DFT results

When BaCaAl4O8 in Imm2 is calculated with r2SCAN, the most intense Raman peak is 464 cm^-1, the area % of the strongest Raman peak is 20, the Raman scattering efficiency S of the strongest mode is 11 ×10⁻⁹ per cm per sr, the Raman scattering efficiency dS/dΩ summed over all modes is 56 ×10⁻⁹ per cm per sr and the ⟨ε∞⟩ is 2.91.
We ran r2SCAN on tetragonal double perovskite barium yttrium tantalate and found that its most intense Raman peak is 101 cm^-1, its area % of the strongest Raman peak is 26, its Raman scattering efficiency S of the strongest mode is 49 ×10⁻⁹ per cm per sr, its Raman scattering efficiency dS/dΩ summed over all modes is 190 ×10⁻⁹ per cm per sr and its ⟨ε∞⟩ is 4.26.
When tetragonal ordered Mg0.5Hg0.5SiP2 in I-4, no. 82 is calculated with r2SCAN, the most intense Raman peak is 71 cm^-1, the area % of the strongest Raman peak is 19, the Raman scattering efficiency S of the strongest mode is 590 ×10⁻⁹ per cm per sr, the Raman scattering efficiency dS/dΩ summed over all modes is 3000 ×10⁻⁹ per cm per sr and the ⟨ε∞⟩ is 9.74.
When tetragonal In2Te2Se in I4_1md, no. 109 is calculated with r2SCAN+rVV10 and r2SCAN, the most intense Raman peak is 137 cm^-1, the area % of the strongest Raman peak is 43, the Raman scattering efficiency S of the strongest mode is 4300 ×10⁻⁹ per cm per sr, the Raman scattering efficiency dS/dΩ summed over all modes is 10000 ×10⁻⁹ per cm per sr and the ⟨ε∞⟩ is 6.02.